r2SCAN+rVV10 gives the reaction O-AlMe2* + H2O2 → O-AlMe(OOH)* + CH4 (co-reactant's ligand exchange; following O-H* + AlMe3 → O-AlMe2* + CH4; the grafted Al is bonded to one O and one OH of the surface) on α-cristobalite SiO2(101) slab with 4.9 single Si–OH groups per square nanometer of surface (cell area 1.63 nm²) a ΔE_ZPE for the forward barrier from the adsorbed state of -0.14 eV, a zero-point energy of the transition state relative to that of the isolated reactants of -0.09 eV, a ΔZPE of adsorption prior to reaction of 0.05 eV and a ZPE correction to the reaction energy from separated reactants to separated products of -0.01 eV.